Computed values

r²SCAN run on Mg₂TiIr₅B₂ (P4/mbm), zirconium-for-titanium substitution, sublattice concentration 1/4 finished: substitution energy = 0.88 eV
r²SCAN run on Ru₇B₃ (P6₃mc), platinum-for-ruthenium substitution (site 1 of 3), sublattice concentration 1/28 finished: substitution energy = 0.23 eV
HSE run on Ti₈C₅ (R-3m), silicon-for-carbon substitution (site 3 of 3), sublattice concentration 1/10 finished: substitution energy = 4.10 eV
GGA-PBEsol run on RbKAuP (P2₁/m), lead-for-gold substitution, sublattice concentration 1/8 (remark: doubtful) finished: substitution energy = 1.59 eV
PET-OMat-S (machine-learned potential) run on thortveitite-type Sc₂Ge₂O₇, phosphorus-for-germanium substitution, sublattice concentration 1/6 finished: substitution energy = -1.31 eV
SOGGA run on Nb₆Mo₅Al (C2/m), zirconium-for-niobium substitution (next to 2 Al, 6 Mo and 6 Nb), sublattice concentration 1/12 finished: substitution energy = 0.21 eV
SG4 run on Pd12In3Sn (P4/mmm), Pb substituting for In (site 1 of 2), 1 in 6 finished: substitution energy = 0.58 eV
r²SCAN run on Ti5Ge3 (P63/mcm), Mn substituting for Ge, 1 in 12 finished: substitution energy = 2.62 eV
r²SCAN run on TiTaAl₄ (Cmcm), scandium-for-titanium substitution, sublattice concentration 1/6 finished: substitution energy = -0.04 eV
PET-OMat-S (machine-learned potential) run on Ti₅Rh₃ (Im-3m), copper-for-rhodium substitution, sublattice concentration 1/12 finished: substitution energy = 1.56 eV
AM05 run on β-MgMoO₄, nickel-for-molybdenum substitution (site 2 of 2), sublattice concentration 1/4 (remark: doubtful: it includes the strain energy of another functional's geometry) finished: substitution energy = 10.20 eV
GGA-PBEsol run on TiVWMn (F-43m), Li substituting for Mn, 1 in 8 finished: substitution energy = 2.32 eV
LDA run on Ca₂Ru₂O₇ (I4₁/amd), selenium-for-ruthenium substitution, sublattice concentration 1/8 (remark: doubtful: it includes the strain energy of another functional's geometry) finished: substitution energy = 1.32 eV
r²SCAN run on Ta6Ga5 (P63/mmc), Al substituting for Ga (next to 8 Ta), 1 in 20 finished: substitution energy = 0.13 eV
BEEF-vdW run on Ba5CaMg4 (P4/mmm), Al substituting for Mg (site 2 of 2), 1 in 16 (remark: doubtful: it includes the strain energy of another functional's geometry) finished: substitution energy = -0.08 eV
LDA run on AuCu (P-3m1), silver-for-copper substitution, sublattice concentration 1/18 (remark: doubtful: it includes the strain energy of another functional's geometry) finished: substitution energy = -0.16 eV